Relaxed structures from a DFT study of interstitial Zn at the Sb core of the 30° Shockley partial in AlSb (F-43m)

They can include metastable forms and reference structures, such as a clean host or a free molecule. Learned potentials proposed many of the starting structures, and made any amorphous part.

The defect in the dipole's cell (Al288Sb288Zn, charge +2), relaxed in r2SCAN:
577
Lattice="23.3494 -21.4254 1.0394 22.1577 21.4254 -0.9375 0 0 17.4789" pbc="T T T"
Sb 13.61 10.276 -0.399
Al 13.631 7.6 -0.285
Al 31.295 11.134 -0.33
Sb 18.746 6.676 -0.188
Sb 26.313 6.667 -0.178
Al 21.285 7.571 -0.173
Al 28.83 7.552 -0.238
Sb 21.235 10.241 -0.186
Sb 28.791 10.224 -0.242
Al 16.165 11.146 -0.246
Al 23.765 11.125 -0.184
Sb 16.184 13.821 -0.232
Al 18.728 14.704 -0.153
Al 26.276 14.686 -0.18
Sb 23.876 3.104 -0.091
Al 18.821 4.001 -0.141
Al 26.392 3.996 -0.118
Sb 23.757 13.799 -0.146
Sb 18.79 17.378 -0.064
Sb 26.296 17.362 -0.097
Al 24.007 0.432 0.041
Al 21.329 18.284 -0.037
Al 16.595 0.438 0.053
Sb 14.145 -0.513 0.175
Al 14.149 -3.204 0.312
Al 29.269 -3.114 0.254
Sb 31.908 -7.55 0.422
Sb 34.464 -3.903 0.416
Al 11.683 -6.878 0.501
Al 34.44 -6.601 0.527
Sb 11.711 -4.243 0.51
Sb 9.134 -7.635 0.642
Al 6.64 -3.158 0.771
Al 37.026 -3.059 0.911
Sb 6.695 -0.461 0.933
Al 4.243 0.481 1.042
Sb 44.898 -0.461 1.165
Al 42.398 0.449 1.231
Sb 4.603 3.14 1.318
Sb 37.193 -0.402 1.365
Al 7.165 4.003 1.402
Sb 7.222 6.687 1.49
Al 37.578 4.08 1.616
Sb 37.619 6.741 1.656
Sb 12.446 3.064 1.827
Sb 35.072 3.259 1.809
Al 9.725 7.601 1.805
Al 32.588 7.616 1.804
Sb 32.567 10.277 1.831
Al 12.349 11.192 1.776
Sb 14.923 6.675 1.89
Sb 30.095 6.677 1.939
Sb 17.436 10.255 1.944
Sb 10.435 -0.679 2.012
Al 14.973 3.998 1.964
Al 30.162 4.001 2.005
Sb 22.532 6.67 2.022
Al 17.461 7.585 1.973
Al 25.057 7.557 2.008
Sb 25.016 10.229 1.997
Al 19.976 11.138 1.997
Al 27.535 11.111 1.952
Sb 19.981 13.811 2.033
Sb 27.521 13.783 1.987
Al 22.511 14.7 2.05
Sb 32.741 -0.451 2.12
Sb 20.081 3.111 2.072
Sb 27.655 3.106 2.07
Al 22.608 3.998 2.081
Sb 22.559 17.375 2.141
Al 25.082 18.279 2.115
Sb 25.305 -0.459 2.221
Al 20.249 0.442 2.248
Al 27.816 0.435 2.182
Sb 17.741 -0.454 2.303
Al 12.818 0.429 2.27
Sb 20.399 -18.296 2.395
Al 22.915 -17.389 2.358
Sb 22.987 -14.714 2.442
Sb 22.93 -4.015 2.378
Al 17.883 -3.131 2.409
Al 25.451 -3.128 2.382
Al 17.97 -13.806 2.506
Al 25.509 -13.818 2.453
Sb 17.975 -11.135 2.535
Sb 25.54 -11.143 2.483
Al 28.065 -10.251 2.532
Al 20.489 -10.249 2.486
Sb 20.469 -7.576 2.469
Sb 28.068 -7.577 2.501
Al 22.987 -6.688 2.451
Sb 15.384 -4.042 2.513
Sb 30.564 -4.006 2.48
Al 33.09 -3.071 2.532
Al 15.421 -6.719 2.556
Al 30.597 -6.68 2.582
Al 10.398 -3.299 2.625
Al 35.055 0.721 2.619
Sb 33.166 -11.153 2.688
Al 12.935 -10.294 2.675
Sb 12.92 -7.629 2.712
Sb 35.717 -7.544 2.742
Al 7.873 -6.764 2.841
Sb 7.883 -4.097 2.904
Al 38.269 -6.69 2.985
Al 8.156 0.448 3.006
Sb 38.325 -4.015 3.07
Al 40.888 -3.138 3.17
Sb 3.078 -0.463 3.235
Al 0.584 0.458 3.299
Sb 41.151 -0.471 3.397
Al 38.654 0.403 3.501
Sb 8.494 3.077 3.563
Sb 38.802 3.103 3.75
Al 11.062 3.901 3.94
Sb 11.085 6.609 3.928
Al 36.366 7.608 3.861
Al 33.87 4.178 4.005
Sb 33.828 6.817 3.996
Al 13.614 7.573 4.042
Sb 13.617 10.26 3.977
Al 31.31 11.133 4.036
Al 28.837 7.565 4.128
Sb 28.798 10.236 4.126
Al 16.159 11.151 4.116
Sb 16.176 13.829 4.142
Sb 16.26 3.109 4.181
Sb 31.427 3.106 4.176
Al 18.798 4.002 4.235
Al 26.391 3.997 4.248
Sb 18.73 6.676 4.164
Sb 26.321 6.67 4.19
Al 21.264 7.565 4.198
Sb 21.235 10.239 4.181
Al 23.763 11.127 4.186
Sb 23.767 13.803 4.222
Al 18.719 14.707 4.221
Al 26.289 14.693 4.189
Al 31.522 0.412 4.33
Sb 23.877 3.107 4.276
Sb 18.772 17.38 4.319
Sb 26.339 17.374 4.268
Al 21.308 18.283 4.338
Sb 21.541 -0.455 4.421
Sb 29.021 -0.46 4.412
Al 24.046 0.438 4.397
Sb 24.162 -18.29 4.536
Al 16.412 0.442 4.451
Al 19.143 -17.398 4.597
Al 26.694 -17.385 4.552
Sb 26.776 -14.709 4.638
Al 21.726 -13.821 4.635
Sb 24.255 -7.578 4.644
Sb 19.153 -4.021 4.59
Sb 26.73 -4.021 4.59
Al 21.663 -3.127 4.554
Al 29.255 -3.12 4.631
Sb 13.883 -0.476 4.574
Sb 19.211 -14.718 4.674
Al 29.306 -13.813 4.715
Sb 21.746 -11.144 4.668
Sb 29.353 -11.134 4.727
Al 16.718 -10.259 4.732
Al 24.267 -10.252 4.665
Sb 16.698 -7.589 4.725
Al 19.208 -6.695 4.656
Al 26.781 -6.692 4.672
Al 14.099 -3.151 4.681
Sb 14.213 -11.161 4.828
Sb 31.916 -7.548 4.789
Sb 34.484 -3.901 4.78
Al 31.886 -10.237 4.857
Al 11.625 -6.705 4.879
Al 34.45 -6.601 4.892
Sb 11.591 -4.005 4.895
Sb 9.129 -7.622 5.011
Al 6.706 -3.165 5.135
Sb 6.969 -0.48 5.241
Al 35.116 0.72 5.233
Al 37.067 -3.092 5.259
Al 4.44 0.451 5.373
Sb 44.819 -0.461 5.559
Al 42.321 0.452 5.637
Sb 37.432 -0.47 5.714
Sb 4.632 3.125 5.677
Al 7.181 4.003 5.739
Sb 7.242 6.685 5.85
Al 37.606 4.082 5.955
Sb 37.628 6.743 6.025
Sb 35.117 3.235 6.134
Al 9.776 7.565 6.06
Al 12.342 11.192 6.13
Sb 12.398 3.042 6.205
Sb 14.905 6.665 6.244
Al 32.581 7.626 6.207
Sb 32.565 10.284 6.215
Al 14.942 3.982 6.327
Al 30.151 4.006 6.341
Sb 30.089 6.681 6.308
Al 17.446 7.568 6.329
Sb 17.433 10.243 6.303
Al 27.534 11.106 6.323
Sb 20.085 3.114 6.434
Sb 27.646 3.107 6.44
Al 22.609 4 6.45
Sb 22.532 6.672 6.386
Al 25.056 7.555 6.373
Sb 25.014 10.227 6.365
Al 19.97 11.131 6.361
Sb 19.984 13.805 6.397
Sb 27.515 13.777 6.362
Al 22.513 14.699 6.414
Sb 32.962 -0.39 6.473
Sb 22.567 17.374 6.498
Al 25.09 18.283 6.469
Sb 17.765 -0.458 6.597
Sb 25.272 -0.462 6.612
Al 20.265 0.444 6.578
Al 27.773 0.435 6.583
Al 22.904 -17.388 6.73
Sb 20.383 -18.295 6.769
Sb 22.984 -14.712 6.812
Al 25.507 -13.81 6.822
Sb 20.467 -7.574 6.845
Al 22.985 -6.689 6.824
Sb 15.381 -4.041 6.847
Sb 22.925 -4.017 6.754
Sb 30.59 -3.985 6.844
Al 17.881 -3.132 6.762
Al 25.445 -3.13 6.756
Al 12.66 0.42 6.809
Al 17.976 -13.802 6.874
Sb 17.976 -11.132 6.911
Sb 25.542 -11.136 6.852
Al 20.49 -10.247 6.859
Al 28.07 -10.243 6.901
Sb 28.078 -7.567 6.869
Al 15.425 -6.717 6.909
Al 30.611 -6.665 6.948
Al 33.122 -3.037 6.889
Al 12.934 -10.297 7.011
Sb 12.924 -7.635 7.007
Sb 33.168 -11.17 7.056
Sb 35.713 -7.543 7.113
Al 7.867 -6.774 7.22
Al 10.371 -3.289 7.194
Sb 7.862 -4.112 7.311
Al 38.261 -6.685 7.363
Sb 38.307 -4.008 7.468
Sb 3.121 -0.456 7.526
Al 40.867 -3.128 7.552
Al 0.622 0.459 7.614
Al 7.998 0.474 7.553
Sb 10.366 -0.668 7.808
Sb 41.058 -0.453 7.82
Sb 8.453 3.107 7.944
Al 38.552 0.478 7.963
Sb 38.786 3.15 8.135
Al 36.362 7.614 8.228
Al 11.036 3.917 8.299
Al 33.868 4.056 8.348
Sb 11.077 6.619 8.272
Sb 13.617 10.262 8.335
Sb 33.853 6.727 8.354
Al 13.609 7.577 8.389
Al 31.295 11.134 8.409
Sb 16.281 3.11 8.533
Sb 31.392 3.134 8.534
Sb 18.736 6.685 8.524
Al 28.828 7.551 8.502
Sb 21.234 10.24 8.549
Sb 28.791 10.223 8.498
Al 16.162 11.146 8.473
Sb 16.186 13.822 8.505
Al 31.608 0.473 8.616
Sb 23.873 3.105 8.647
Al 18.808 4.014 8.597
Al 26.39 3.995 8.621
Sb 26.312 6.667 8.561
Al 21.269 7.569 8.563
Al 23.762 11.124 8.554
Sb 23.756 13.799 8.593
Al 18.728 14.706 8.583
Al 26.274 14.685 8.559
Sb 26.295 17.361 8.642
Sb 29.1 -0.45 8.745
Sb 18.792 17.379 8.675
Al 21.33 18.284 8.701
Sb 21.491 -0.454 8.799
Al 24.005 0.433 8.78
Al 16.575 0.451 8.787
Sb 24.169 -18.29 8.896
Al 26.7 -17.388 8.902
Al 21.647 -3.126 8.925
Sb 14.119 -0.491 8.878
Al 19.144 -17.392 8.975
Sb 19.211 -14.714 9.047
Sb 26.776 -14.712 9
Al 21.727 -13.819 9.006
Sb 21.751 -11.143 9.037
Al 24.271 -10.25 9.035
Sb 24.263 -7.576 9.013
Al 19.193 -6.69 9.027
Al 26.788 -6.686 9.038
Sb 19.133 -4.015 8.96
Sb 26.741 -4.012 8.956
Al 14.139 -3.177 9.043
Al 29.269 -3.115 8.992
Al 29.308 -13.822 9.059
Sb 29.352 -11.142 9.095
Al 16.705 -10.255 9.103
Sb 16.678 -7.58 9.098
Sb 14.19 -11.14 9.198
Al 31.883 -10.24 9.205
Sb 31.91 -7.55 9.162
Al 11.683 -6.876 9.24
Sb 11.71 -4.243 9.248
Sb 34.465 -3.903 9.155
Al 34.442 -6.602 9.261
Sb 9.134 -7.635 9.381
Al 6.639 -3.16 9.508
Al 37.026 -3.058 9.649
Sb 6.689 -0.464 9.664
Al 4.24 0.48 9.78
Sb 44.899 -0.461 9.903
Al 42.399 0.449 9.97
Sb 37.194 -0.402 10.105
Sb 4.595 3.139 10.055
Al 7.153 4.005 10.111
Sb 7.211 6.687 10.234
Al 9.725 7.604 10.33
Al 37.579 4.08 10.355
Sb 37.619 6.741 10.395
Sb 12.446 3.069 10.53
Sb 35.072 3.259 10.549
Al 32.588 7.616 10.544
Al 12.348 11.193 10.487
Sb 14.926 6.674 10.588
Sb 32.568 10.278 10.57
Sb 10.429 -0.678 10.733
Al 14.972 3.999 10.672
Al 30.162 4.001 10.744
Sb 30.095 6.677 10.678
Al 17.463 7.586 10.688
Al 25.056 7.557 10.746
Sb 25.015 10.229 10.735
Sb 17.436 10.256 10.67
Al 19.975 11.138 10.73
Al 27.535 11.111 10.691
Sb 27.52 13.783 10.726
Sb 20.082 3.112 10.801
Sb 27.655 3.106 10.809
Al 22.608 3.998 10.82
Sb 22.532 6.67 10.753
Sb 19.981 13.811 10.77
Al 22.511 14.7 10.788
Sb 32.741 -0.45 10.86
Al 27.816 0.435 10.92
Sb 22.558 17.375 10.88
Al 25.081 18.278 10.854
Sb 17.735 -0.452 11.031
Sb 25.305 -0.459 10.959
Al 12.808 0.439 10.985
Al 20.246 0.442 10.984
Sb 20.399 -18.297 11.135
Al 22.916 -17.389 11.096
Sb 22.93 -4.015 11.115
Al 17.88 -3.128 11.147
Al 25.451 -3.128 11.12
Sb 22.987 -14.714 11.181
Al 17.971 -13.806 11.245
Al 25.509 -13.819 11.189
Sb 25.54 -11.144 11.222
Al 20.49 -10.249 11.224
Sb 20.469 -7.575 11.207
Sb 28.068 -7.576 11.239
Al 22.988 -6.688 11.189
Sb 15.376 -4.027 11.245
Sb 30.564 -4.006 11.22
Sb 17.975 -11.135 11.274
Al 28.065 -10.25 11.266
Al 15.418 -6.708 11.295
Al 30.597 -6.68 11.32
Al 33.09 -3.071 11.271
Sb 33.163 -11.148 11.431
Al 12.935 -10.293 11.415
Al 10.395 -3.295 11.357
Al 35.056 0.721 11.358
Sb 12.92 -7.628 11.45
Sb 35.717 -7.543 11.48
Al 7.873 -6.764 11.579
Sb 7.883 -4.097 11.642
Al 38.269 -6.689 11.717
Al 8.153 0.433 11.732
Sb 38.325 -4.015 11.809
Al 40.889 -3.138 11.908
Sb 3.076 -0.464 11.974
Al 0.583 0.457 12.039
Sb 41.152 -0.471 12.136
Al 38.654 0.402 12.241
Sb 8.46 3.072 12.291
Sb 38.802 3.102 12.49
Al 11.024 3.873 12.604
Sb 11.064 6.625 12.638
Al 36.366 7.608 12.6
Al 33.87 4.179 12.744
Sb 33.828 6.817 12.735
Al 13.649 7.606 12.72
Sb 13.611 10.282 12.715
Al 31.31 11.135 12.776
Al 16.166 11.155 12.838
Sb 16.27 3.106 12.888
Sb 31.427 3.106 12.916
Sb 18.741 6.668 12.878
Sb 26.322 6.671 12.928
Al 21.28 7.568 12.934
Al 28.838 7.565 12.867
Sb 21.236 10.24 12.917
Sb 28.798 10.237 12.865
Al 23.766 11.128 12.924
Sb 16.175 13.832 12.88
Al 26.29 14.693 12.927
Sb 23.879 3.107 13.013
Al 18.815 3.992 12.974
Al 26.393 3.997 12.987
Sb 23.767 13.804 12.961
Al 18.72 14.707 12.957
Sb 26.338 17.374 13.008
Al 24.047 0.437 13.136
Al 31.522 0.412 13.07
Sb 18.771 17.38 13.058
Al 21.308 18.283 13.078
Sb 21.542 -0.456 13.155
Sb 29.021 -0.459 13.151
Al 16.425 0.438 13.189
Sb 24.16 -18.29 13.277
Al 19.144 -17.398 13.336
Al 26.691 -17.384 13.288
Sb 19.153 -4.021 13.326
Sb 26.729 -4.021 13.328
Al 21.664 -3.128 13.292
Sb 13.884 -0.461 13.298
Sb 19.211 -14.719 13.413
Sb 26.769 -14.709 13.38
Al 21.726 -13.821 13.374
Al 29.295 -13.806 13.444
Sb 21.746 -11.144 13.406
Al 24.266 -10.252 13.403
Sb 24.255 -7.578 13.383
Al 19.208 -6.695 13.394
Al 26.78 -6.692 13.41
Al 14.096 -3.15 13.424
Al 29.254 -3.119 13.37
Sb 29.346 -11.131 13.467
Al 16.718 -10.258 13.47
Sb 16.697 -7.587 13.46
Sb 31.913 -7.546 13.531
Sb 34.483 -3.901 13.52
Sb 14.213 -11.161 13.567
Al 31.877 -10.234 13.588
Al 11.626 -6.705 13.618
Al 34.447 -6.601 13.627
Sb 11.589 -4.001 13.629
Sb 9.129 -7.62 13.75
Al 6.705 -3.167 13.873
Al 37.067 -3.093 13.998
Sb 6.969 -0.48 13.976
Al 35.116 0.72 13.973
Al 4.437 0.447 14.112
Sb 44.819 -0.461 14.3
Al 42.32 0.452 14.378
Sb 4.624 3.122 14.418
Sb 37.431 -0.47 14.454
Al 7.169 3.999 14.474
Sb 7.218 6.679 14.589
Al 37.605 4.082 14.694
Sb 37.628 6.743 14.764
Al 9.727 7.593 14.8
Sb 12.383 3.012 14.909
Sb 35.116 3.235 14.873
Zn 12.401 5.756 14.898
Al 32.581 7.626 14.947
Al 12.339 11.201 14.873
Sb 14.955 6.684 14.993
Sb 30.089 6.682 15.047
Sb 17.428 10.266 15.044
Sb 32.565 10.285 14.954
Al 15.01 3.938 15.065
Al 30.151 4.007 15.081
Sb 22.537 6.67 15.125
Al 17.585 7.611 15.071
Al 25.061 7.556 15.113
Sb 25.016 10.228 15.105
Al 19.984 11.135 15.102
Al 27.536 11.108 15.062
Sb 19.983 13.808 15.137
Sb 27.517 13.78 15.102
Sb 32.962 -0.39 15.213
Sb 20.093 3.109 15.174
Sb 27.646 3.107 15.179
Al 22.618 3.998 15.189
Al 22.515 14.698 15.154
Sb 22.566 17.374 15.238
Al 25.089 18.282 15.209
Sb 17.772 -0.462 15.335
Al 20.274 0.438 15.317
Al 27.773 0.435 15.322
Sb 25.273 -0.462 15.351
Sb 20.382 -18.295 15.509
Al 22.903 -17.388 15.472
Sb 22.926 -4.017 15.493
Al 17.886 -3.138 15.501
Al 25.445 -3.131 15.495
Sb 22.981 -14.712 15.553
Al 17.976 -13.803 15.613
Al 25.502 -13.81 15.563
Sb 17.976 -11.133 15.648
Sb 25.539 -11.135 15.592
Al 20.49 -10.248 15.597
Al 28.066 -10.24 15.642
Sb 20.467 -7.575 15.584
Sb 28.077 -7.565 15.609
Al 15.426 -6.721 15.647
Al 22.985 -6.69 15.563
Sb 15.384 -4.043 15.584
Sb 30.589 -3.983 15.584
Al 33.121 -3.037 15.628
Al 12.688 0.31 15.583
Sb 12.924 -7.634 15.746
Al 30.609 -6.662 15.689
Sb 33.165 -11.153 15.798
Al 12.935 -10.297 15.751
Sb 35.711 -7.537 15.854
Al 10.377 -3.293 15.931
Al 7.87 -6.772 15.96
Al 38.262 -6.686 16.103
Sb 7.864 -4.106 16.051
Sb 38.306 -4.009 16.207
Al 40.867 -3.129 16.292
Sb 3.122 -0.457 16.268
Al 7.984 0.475 16.289
Al 0.623 0.459 16.354
Sb 10.357 -0.665 16.567
Sb 41.057 -0.454 16.56
Al 38.551 0.477 16.702
Sb 8.436 3.108 16.683
Sb 38.785 3.15 16.875
Al 36.362 7.614 16.967
Al 11.018 3.868 17.092
Al 33.868 4.056 17.087
Sb 11.029 6.63 17.07
Sb 33.853 6.727 17.093
Sb 16.287 3.104 17.302
Sb 31.392 3.134 17.274
Al 31.608 0.473 17.355
Sb 21.495 -0.456 17.541
Sb 29.1 -0.449 17.485
Sb 24.17 -18.29 17.637
Al 26.702 -17.387 17.648
Al 19.143 -17.392 17.715
Sb 26.775 -14.711 17.74
Al 21.726 -13.819 17.747
Sb 19.136 -4.017 17.7
Sb 26.741 -4.012 17.696
Al 21.65 -3.128 17.664
Sb 19.21 -14.715 17.786
Al 29.305 -13.819 17.812
Sb 21.75 -11.143 17.777
Sb 29.349 -11.14 17.835
Al 16.706 -10.258 17.841
Al 24.269 -10.249 17.776
Sb 16.68 -7.584 17.835
Sb 24.262 -7.575 17.753
Al 19.195 -6.693 17.767
Al 26.787 -6.685 17.779
Sb 14.19 -11.14 17.937
Al 31.877 -10.238 17.958
